Simulation summary

At the r2SCAN+rVV10 level, ZnF₂ (101) (P4₂/mnm) covered by Y₃GaO₆ (110) (Cmc2₁) shows a work of separation of 1.17 J/m², a shortest distance across of 1.90 Å and an interface dipole of -1.07 eV.
According to r2SCAN+rVV10, NbRuSb (100) (F4̄3m) covered by YSi₂ (001) (I4₁/amd) has a shortest distance across of 2.35 Å and an interface dipole of 0.78 eV.
At the r2SCAN+rVV10 with HSE06 band edges level, YNi₂ (111) (Fd3̄m) on a SrGeTeO₆ (0001) (P312) substrate (remark: this method failed a lab check: a barrier's change between two metals on one substrate) shows an electron barrier of -0.02 eV and a hole barrier of 5.27 eV.
According to DFT (r2SCAN), the TiPt₈/AlSb (110) metal-semiconductor junction has an interface energy of -1.29 J/m².
According to r2SCAN+rVV10, WN (101̄0) (P6̄m2) covered by Co₂FeAl (100) (Fm3̄m) has a work of separation of 3.83 J/m², a shortest distance across of 2.05 Å and a contact potential of -0.88 eV.
At the dielectric-dependent PBE0 level, the interface between Si₀.₆La₀.₄O₁.₈ and ML MoS₂ (remark: a learned potential made the glass; this method failed its lab check) shows a calculated insulator gap of 7.354 eV.
According to r2SCAN with hybrid band edges, the interface between P₀.₈La₀.₂O₂.₃ and GaN (remark: a learned potential made the glass; this method failed a lab check: barrier for electrons) has an electron barrier of 4.563 eV.
At the r2SCAN+rVV10 level, ML GaSe covered by CaF₂ (111) (Fm3̄m) (remark: this method missed its lab check) shows a static permittivity of the film along the normal of 6.91.